At the HSE06 hybrid DFT level, PbSeS (space group P4/mbm) shows a calculated E_gap of 0.38 eV.